DFT results

Within PBEsol on HSE06 geometries, interstitial H (charge 0; spin moment 1 μB; 1.4 Å into the amorphous SiO2 from the Si/SiO2 interface at the channel's upper face; nearest its centre are H at 0.0 Å, Si at 1.5 Å and O at 2.5 Å) in a stack of HfO2/SiO2 on Si(001) (remark: atoms' shifts narrowly missed their lab check; one small model of the interface) is found to have a defect-induced initial-state Si 2p CLS of a single atom at 1.5 Å from the centre of the defect of -0.16 eV, a defect-induced initial-state O 1s binding-energy shift averaged over 2 atoms 2.5 Å from the defect center of -0.01 eV, a defect-induced initial-state Si 2p CLS of a single atom at 3.0 Å from the centre of the defect of -0.05 eV, a defect-induced initial-state Si 2p CLS of a single atom at 3.1 Å from the centre of the defect of 0.06 eV, a defect-induced initial-state O 1s CLS of a single atom at 3.2 Å from the centre of the defect of 0.01 eV and a defect-induced initial-state Si 2p CLS of a single atom at 3.5 Å from the centre of the defect of 0.01 eV. A Si dangling bond (backed by three Si, a model of the Pb1 centre) with B in place of the Si (charge 0; 1.1 Å into the Si from the interface; nearest its centre are B at 0.0 Å, Si at 2.0 Å and Si at 2.0 Å) in a stack of SiO2 on Si(001) was studied in PBEsol on HSE06 geometries (remark: atoms' shifts narrowly missed their lab check; one small model of the interface), where its defect-induced initial-state Si 2p CLS of a single atom at 3.7 Å from the centre of the defect equals -0.03 eV, its defect-induced initial-state Si 2p CLS of a single atom at 3.8 Å from the centre of the defect equals -0.07 eV, its defect-induced initial-state O 1s CLS of a single atom at 3.8 Å from the centre of the defect equals -0.06 eV, its defect-induced initial-state Si 2p binding-energy shift averaged over 3 atoms 3.9 Å from the defect center equals -0.04 eV and its defect-induced initial-state Si 2p binding-energy shift averaged over 2 atoms 4.0 Å from the defect center equals 0.11 eV.